At the PET-OMat-S (machine-learned potential) level, TaTiSiGe(0 1 0) surface (Cm) (t_film = 7.1 Å) shows an E_surf of 1.63 J/m².
According to PBEsol, palladium ditelluride(0 0 1) surface (Pa3̄) (t_film = 6.8 Å) (remark: doubtful: it includes the strain energy of another functional's geometry) has an E_surf of 0.41 J/m².